Task: estimate the LDA (VWN) result for Rh₃Sn (No. 221) (lattice parameters set to Ni₃Sn values).
Answer: D(E) averaged from about 0.2 eV below to about 0.2 eV above EF 0.812 states/eV per atom and mean Fermi speed 3.972 10⁵ m/s

Task: estimate the BEEF-vdW result for S₃SbY₄ (No. 139) (remark: doubtful: the average over energy may be far from the value at the Fermi level itself, and can even change the other way).
Answer: D(E) averaged from about 0.2 eV below to about 0.2 eV above EF 0.463 states/eV per atom